1. lanthanum oxytelluride (space group I4/mmm, #139): DFT (PBE) (remark: doubtful) total (electronic + ionic) dielectric constant 24.0
2. MgCd2ZnS4 (space group P3m1): DFT (PBEsol) total (electronic + ionic) dielectric constant 8.7
3. GaAl2N3 (space group P-3m1), +3.6% biaxial strain in the (10-10) plane: DFT (PBEsol) total (electronic + ionic) dielectric constant 50.9
4. Cs3AgO (space group P6_3/mmc, #194), -3% isotropic strain within the (10-10) plane: DFT (PBEsol) total (electronic + ionic) dielectric constant 10.9
5. ordered AlP0.25As0.75 (space group R3m, #160), -3% isotropic strain within the (0001) plane: DFT (PBEsol) total (electronic + ionic) dielectric constant 11.0
6. GaBN2 (space group P3m1, #156): DFT (PBEsol) total (electronic + ionic) dielectric constant 10.5
7. zinc-blende BeS (space group F-43m): DFT (PBEsol) total (electronic + ionic) dielectric constant 7.3
8. Li2HCl (space group R-3m, #166), +1% uniaxial strain parallel to [1-100]: DFT (PBEsol) total (electronic + ionic) dielectric constant 17.2